First-principles data

With ωB97X-D3(BJ), we obtain for the gas-phase reaction MoOF4 + cyclo[NHSiH2NHSiH2] → MoO(NHSiH2NHSiH2F)F3 (second reactant: a molecular model of a silazane ring of two Si; surface modeled: silicon nitride) (remark: a structure keeps a stray imaginary mode) a d(Si–N) of the reacting bond in the second reactant of 1.73 Å, a MBO(Si–N) for the reacting bond in the second reactant of 1.05 and a net atomic charge of the reacting Si in reactant 2 by Hirshfeld partitioning of 0.42 e. With r2SCAN+rVV10, we obtain for a Xe atom (bonded to 2 F) of intact adsorbed XeF2 on clean a-InGaZnO4 slab (coverage 0.86 per nm²) (remark: one small patch, and a learned potential made the glass; at best metastable, as a reacted form is lower) a min. Xe-F bond distance of 2.02 Å, a length of the longest xenon–fluorine bond of 2.04 Å and a height above the topmost non-hydrogen atom of the adsorbate-free surface of 0.1 Å. With rev-vdW-DF2, we obtain for MoF adsorbed on Mo(110) precovered with 8.9 C per nm² (1.12 nm² cell) (remark: the surface itself rearranges; the layer rearranges into a higher form than its reference, and a lower one may exist; the layer has a lower arrangement that the search missed; may include a further rebuilding of the surface) a Bader charge on the adsorbate (net) of 0.57 e, a change in work function due to adsorption of 0.29 eV and a highest harmonic wavenumber of the adsorbate of 635 cm⁻¹. With HSE06 on r2SCAN geometries, we obtain for an In atom (neighbours O at 2.04, 2.05, 2.06 and 2.20 Å; nearest metal In at 3.05 Å; 2.26 Å from the defect) at an O vacancy (charge +1; the missing O was bonded to 4 In; nearest metals In at 2.1 Å, In at 2.3 Å, In at 2.4 Å, In at 2.4 Å and Zn at 3.3 Å) in indium zinc oxide (amorphous, 1 In per 1 Zn) (remark: a learned potential made the glass; it may ionize in a larger cell; this form is never the stable one in HSE06) a site-projected s spin magnetisation (PAW sphere) of 0.021 electrons, a p component of the local spin magnetization in the PAW sphere of 0.015 electrons and a local d spin magnetization in the PAW sphere of 0.006 electrons. Calculations on the gas-phase reaction P(NMe2)3 → P(NMe2)2 + NMe2 with ωB97M-V//PBE0-D3(BJ) (remark: not checked against measurements) yield a ΔH_diss(298 K) of the bond of 292.7 kJ mol⁻¹, a G(products) − G(reactants) at 298 K and 1 bar of 229 kJ mol⁻¹, a G(products) − G(reactants) at 500 K and 1 bar of 186 kJ mol⁻¹ and a G(products) − G(reactants) at 700 K and 1 bar of 144 kJ mol⁻¹. Calculations on the gas-phase dissociation AlBr3(thf)⁺ → AlBr2(thf) + Br⁺ (thf: tetrahydrofuran) with ωB97M-V//ωB97X-D3(BJ) (remark: not checked against measurements) yield a D(0 K) of 7.15 eV. Calculations on the gas-phase dissociative ionization e⁻ + SiF2(SMe) → SiF(SMe) + F⁺ + 2 e⁻ with B2GP-PLYP-D3(BJ)//ωB97X-D3(BJ) (remark: not checked against measurements) yield a 0 K thermochemical threshold energy of 22.00 eV. Calculations on an isolated pair of neutral Ge and Au atoms (lowest electronic state found, spin-unrestricted) with scalar-relativistic r2SCAN yield a ⟨S²⟩(R = 0.8 Å) of 0.76, a ⟨S²⟩(R = 0.9 Å) of 0.75, a ⟨S²⟩(R = 1 Å) of 3.76, a ⟨S²⟩(R = 1.1 Å) of 3.76, a ⟨S²⟩(R = 1.2 Å) of 0.75 and a ⟨S²⟩(R = 1.3 Å) of 0.76. With CCSD(T)//ωB97X-D3(BJ), we obtain for the electron-attachment-induced cleavage of vapor-phase PtOF2 into neutral PtF2 and the atomic oxygen anion (remark: not checked against measurements) a 0 K thermochemical threshold energy of 1.03 eV. Calculations on the reaction C4H12NOSi* + H* → C4H13NOSi at a full inhibitor layer of bis(dimethylamino)dimethylsilane (bound by SiMe2(NMe2)2 + H* → SiC4H12N* + C2H7N; 1.4 per nm²) on OH-covered Cu2O(100) (5.6 bridging OH per nm²), a model for native Cu oxide (1.43 nm² cell) with transition-state theory on HSE06-D3(BJ)//r2SCAN+rVV10 (remark: r2SCAN+rVV10 missed its lab check on layers' densities and losses; a higher saddle may lie on the way; the saddle may be that of another motion) yield an Arrhenius activation energy for the forward reaction (250 °C) of 2.63 eV, a 250 °C rate constant in the forward direction, as log10(k/s⁻¹) of -12.9 and a log10(k_rev/s⁻¹) at 250 °C of 11.3. Calculations on a pair made of B on the Si site and F on the O site in α-quartz silicon(IV) oxide (P3_221) (charge 0, C1 symmetry, atom: the defect's B, with 3 O as neighbours) with DFT-r2SCAN yield a largest eigenvalue of the on-site force-constant matrix (all other atoms held fixed) of 51.5 eV/Å², a second-largest eigenvalue of the single-atom Hessian (all other atoms frozen) of 49.6 eV/Å² and a lowest eigenvalue of the single-atom Hessian (all other atoms frozen) of 13.2 eV/Å². Calculations on an additional ruthenium atom in the amorphous Si3N4 matrix (charge 0, mean over cells) with DFT-r2SCAN (remark: a learned potential made the glass; the guest binds to a flaw of the glass in some cells) yield a Bader charge of Ru at the start of migration of 0.09 e, a total magnetization at the starting point of the migration path of 1.5 μ_B, a distance from Ru to its nearest atom at the start of migration of 2.09 Å and a glass strain energy at the initial minimum of the migration path of 3.46 eV. Calculations on methoxo(methyl)bis(methylcyclopentadienyl)hafnium adsorbed on amorphous Al2O3 with 7.2 OH per nm² (2.22 nm² cell, gas at 10 Pa) with transition-state theory on optB88-vdW//r2SCAN+rVV10 (remark: not checked against measurements; includes a rearrangement of the surface; one patch of a glass that a learned potential made; the slab has a lower form) yield a log10 of the fractional coverage of physisorbed or chemisorbed intact molecules in equilibrium with the gas at 250 °C, not counting reactions of -5.3. With DFT-r2SCAN, we obtain for a freestanding 0.95 nm thick membrane with (110) surface orientation, made of cubic iridium (Ir) (Fm-3m) (7 atomic layers, 300 K, current along [001]) (remark: not checked against measurements) a ballistic conductance divided by width (Gb/W) of 16.7 G₀/nm, a ballistic conductance per unit cross-sectional area of 1.36 ×10¹⁵ S/m², a ballistic conductance per area normalized to the bulk value of 0.671 and a conductivity relative to bulk at the same constant relaxation time of 0.351. With ωB97M-V/SMD//B3LYP-D4, we obtain for the aqueous cleavage of the B-O bond of B(OH)2-OSi(OH)3 (a cluster model of borosilicate glass) by F⁻ with NH4⁺ (3 further explicit waters, etchant at 1 mol/L, its parts already together, associative path) (remark: this method missed its lab check) an activation free energy at 25 °C (largest rise from the reactants or any earlier minimum) of 58.0 kJ mol⁻¹ and a base-10 logarithm of the per-bond Eyring rate in s⁻¹ at 25 °C and a pre-associated etchant concentration of 1 mol L⁻¹ of 2.6. With r2SCAN+rVV10, we obtain for aluminum and niobium co-doped HfO2, monoclinic P21/c polymorph, 6.25% and 6.25% of cation sites respectively (clamped to the polar phase's (001) plane at 0% biaxial strain, in its own lowest orientation, one quasi-random Hf28Al2Nb2O64 cell) an effective number of nearest neighbors of O of 3.3 and a mean bond distance of O to its bonded neighbours of 2.107 Å. Calculations on the reaction Ru(C2H5)Cp(CO)2* → Ru(C2H4)Cp(CO)2* + H* on Ru(10-11) with optB88-vdW//rev-vdW-DF2 (remark: the same calculation in rev-vdW-DF2 missed its lab check) yield an ETS − EIS, with the adsorbed reactant as initial state of 0.62 eV and an apparent activation energy relative to the gas-phase reactant of -2.54 eV. With r2SCAN+rVV10, we obtain for a cluster of 5 Ni atoms on TiN(111) where the next N layer is replaced in full by NH (lowest heaped or upright form) (remark: an idealized termination) a minimum Ni-Ni interatomic distance in the cluster of 2.20 Å, a minimum distance to surface N atoms of 1.89 Å, a total Bader charge of the cluster of 1.43 e, a ms of the cluster (Hirshfeld, net) of 3.7 μ_B and an adhesion energy of the cluster to the support, without cluster relaxation energy (positive = attractive) of 7.41 eV. Calculations on an O atom (bonded to 1 In, 1 Ga and 1 Zn; 2.84 Å from the defect) at an O vacancy (charge +2; the missing O was bonded to 1 In, 1 Ga and 2 Zn; nearest metals In at 2.3 Å, Zn at 2.4 Å, Zn at 2.5 Å, Ga at 3.1 Å and Zn at 3.2 Å) in In-Ga-Zn oxide (amorphous, 4:1:1 metal atomic ratio) with DFT-r2SCAN (remark: not checked against measurements; a learned potential made the glass; includes a lasting rearrangement of the glass; without the cell's charged background, about 0.2 eV higher per unit of positive charge; with the core hole its sign may differ) yield an initial-state O 1s core-level binding energy shift relative to the O average in the defect-free film of -0.18 eV and an O 1s binding energy shift without final-state effects, relative to the same atom in the absence of the defect of -0.33 eV. Calculations on gaseous GeCpMe3 (name: (cyclopentadienyl)trimethylgermane) with ωB97M-V//ωB97X-D3(BJ) (remark: not checked against measurements; the ion is at best metastable) yield an adiabatic EA with the anion optimized to a complex of weakly interacting fragments of -0.53 eV. Calculations on 3L MoS2 (AbA/BcB/AbA) (sites lettered from the bottom, anions in capitals, in an applied vertical field D/ε0, positive upward, atoms held fixed, steps are vacuum above minus below, without the applied field's own drop) with r2SCAN+rVV10 (remark: not checked against measurements) yield a Δφ (D/ε0 = 2 V/nm) of 3079.4 mV. Calculations on an O atom (bonded to 4 Zn; 2.91 Å from the defect) at interstitial H (charge +1; as a hydroxyl; nearest metals Zn at 2.5 Å, Zn at 2.6 Å, In at 2.6 Å, In at 2.6 Å and Zn at 2.8 Å) in indium zinc oxide (amorphous, 1 In per 2 Zn) with DFT-r2SCAN (remark: not checked against measurements; a learned potential made the glass; without the cell's charged background, about 0.2 eV higher per unit of positive charge; with the core hole its sign may differ) yield an initial-state O 1s core-level binding energy shift relative to the O average in the defect-free film of 0.53 eV and an O 1s binding energy shift without final-state effects, relative to the same atom in the absence of the defect of 0.14 eV. With transition-state theory on rev-vdW-DF2//r2SCAN+rVV10, we obtain for the reaction SiH3CH3(g) → SiH2CH3* + H* (dissociative adsorption) at neighbouring atoms of two dimers in one row (bare Si and bare Si) on clean Si(001)-(2×1) (2.36 nm² cell) (remark: r2SCAN+rVV10 missed its lab check on barriers; a state with two lone dangling bonds may have a lower, spin-polarized form) a log10 of the number of barrier crossings per second per free site from the gas at 1 Torr, 400 °C of 2.2, a log10 of the number of barrier crossings per second per free site from the gas at 1 Torr, 600 °C of 2.2, a log10 of the number of barrier crossings per second per free site from the gas at 1 Torr, 800 °C of 2.2, a log10 of the number of barrier crossings per second per free site from the gas at 1 Torr, 1000 °C of 2.3, a log10 k (s⁻¹) for barrier crossing from the adsorbed state, 400 °C of 9.1 and a log10 k (s⁻¹) for barrier crossing from the adsorbed state, 600 °C of 9.9. Calculations on the aqueous oxidation of the Si-Si bond of SiH-Si across the dimer of a nine-atom cage cut from Si(100) and capped with H (a cluster model of silicon) by peracetic acid (3 further explicit waters, etchant at 1 mol/L, one-step oxidation) with PBE0-D3(BJ)/SMD//B3LYP-D4 (remark: this method missed its lab check) yield an activation free energy at 25 °C (largest rise from the reactants or any earlier minimum) of 99.8 kJ mol⁻¹ and a log10 of the reaction rate per bond in 1/s from the Eyring equation at 25 °C with 1 M etchant of -4.7.